formula & symmetry & system & method & theoretical band gap [eV] \\
\hline
Ruddlesden-Popper SnBa₂O₄ & I4/mmm, tetragonal & (100) slab, 4.2 Å slab & HSE12 & 3.97 \\
hexagonal NiScLaP₂ & P6₃mc, hexagonal & (101̄0) slab, 10.4 Å slab & HISS+SOC & 0.00 \\
orthorhombic NiCo₇Ti & Imm2, orthorhombic & - & PBEsol & 0.00 \\
monoclinic Al₃Ag₈ & C2/m, monoclinic & - & PBEsol & 0.00 \\
orthorhombic Ag₂BaSiSe₂Te₂ & Fmm2, orthorhombic & (110) slab, 7.3 Å slab & HSE06 & 2.49 \\
CaNiCN & - & (100) film, about 9 Å thick (on the ordered crystal's own axes), with Pb for the outermost Ca & rev-vdW-DF2 & 0.00 \\
Al₂ZnPt₃Zr₃ & - & (010) slab, t_film ≈ 12 Å, surface ∥ parent {10-10}_hex, Pd replacing the outermost Pt & HSE06 & 0.00 \\
rhombohedral ordered Hf₀.₇₅Ti₀.₂₅Se₂ & R3̄m, rhombohedral & isolated sheet, number of layers: 1 & HSE06+D3 & 0.89 \\